Computed values

W3Ir on amorphous HfO2 by r²SCAN with HSE06 band edges (remark: a learned potential made the glass; doubtful) -> EF − Ev at the interface 3.842 eV
monolayer GaS on Ag(100) by r²SCAN+rVV10 -> unrelaxed work of separation W_sep 0.472 J/m^2, monolayer–substrate separation 2.773 Å, WF of the contact 4.309 eV, change in vacuum level upon adsorption of the 2D material -0.332 eV